Simulation summary

Within r2SCAN molecular dynamics, the recoil ejection of F from the surface of clean Mo(110) + 14.3 F/nm² (F recoil perpendicular to and away from the surface, outermost site, 2 F–Mo surface bonds, cell area 0.84 nm², 0 K) (remark: this method missed its lab check on differences between elements' cohesive energies; from the kinematics of one elastic head-on hit from behind, so not a sputtering threshold) is found to have a min. He ion impact energy for threshold recoil of 9.30 eV, a min. Ne ion impact energy for threshold recoil of 5.35 eV, a min. Ar ion impact energy for threshold recoil of 6.12 eV, a min. Kr ion impact energy for threshold recoil of 8.87 eV, a min. Xe ion impact energy for threshold recoil of 12.1 eV and a critical electron-beam energy for recoil ejection of 44.4 keV.